DFT results

Compound & Space group & Method & Density [g/cm³] & Mean distance to the nearest neighbour [Å] & Lattice constant a [Å] & Lattice constant c [Å] & Mean distance from the Cd site to its 8 nearest neighbours [Å] \\
\hline
Fe$_{5}$GaCd$_{2}$ & P4/mmm & PBEsol & 8.817 & 2.529 & 6.176 & 5.667 & 2.654 \\